amorphous InGaZnO4, O atom (bonded to 2 In and 1 Ga; 1.77 Å from the defect) at an O vacancy holding one H (charge -1; as H on metal; the missing O was bonded to 3 In; nearest metals In at 1.9 Å, In at 2.0 Å, In at 2.2 Å, Zn at 3.0 Å and In at 3.1 Å) | LAK on r2SCAN geometries (remark: such values missed their lab check; a learned potential made the glass; it may ionize in a larger cell; metals trap two of the electrons, and in HSE06 such forms are almost never as stable as charge +1) | nuclear quadrupole coupling constant C_Q of ¹⁷O -3.60 MHz
methyl-functionalized amorphous SiO2 (model of SiOCH) with 2.8 Si-CH3/nm² and 1.4 OH/nm², reaction Mo(cht)(CO)3 → Mo(cht)(CO)2* + CO (Mo(cht)(CO)3 = tricarbonyl(cycloheptatriene)molybdenum), 1.45 nm² cell, gas at 10 Pa | transition-state theory on optB88-vdW//r2SCAN+rVV10 (remark: r2SCAN+rVV10 missed its lab check on sticking probabilities; one patch of a glass that a learned potential made; the slab may have a lower form; with estimated vibrations) | log10 of the net turnover frequency in s⁻¹ at 150 °C, neglecting competing reactions -11.1 | log10 of the net turnover frequency in s⁻¹ at 250 °C, neglecting competing reactions -9.3 | log10 of the net turnover frequency in s⁻¹ at 350 °C, neglecting competing reactions -8.0 | log10 of the net turnover frequency in s⁻¹ at 450 °C, neglecting competing reactions -7.0